- Hf5S3Se6Te in P3m1: r²SCAN+rVV10 volume 25 Å³ per atom
- V4Mo3Cu in P4/mmm: PET-OMat-S (machine-learned potential) bulk modulus 194 GPa
- AgZrMg$_{2}$ in No. 139: PET-OMat-S (machine-learned potential) lowest optical phonon at the zone centre (negative if imaginary) 64.52 cm⁻¹
- Hg4Sn4S2Te5Se in P2/m: DFT-PBEsol energy of formation -0.2 eV per atom
- Mg$_{3}$P$_{2}$ in No. 12, biaxial ε$_{∥}$ = -2.4%, (001) plane: DD-PBE0 calculated band gap 1.9 eV [measured: unstrained Mg3P2 (Ia-3): band gap = 1.6 eV (approximate value)]
- Mo$_{5}$TiGe$_{2}$ in No. 115: DFT-PBEsol density of states within about 0.2 eV of the Fermi level 0.465 states/eV per atom
- ZnPd$_{2}$Co in No. 99, biaxial ε$_{∥}$ = +0.75%, (001) plane: DFT (LDA) volume 13 Å³ per atom
- ordered ZnGa$_{0.5}$In$_{0.5}$ in No. 51: DFT (LDA) density of states within about 0.2 eV of the Fermi level 0.343 states/eV per atom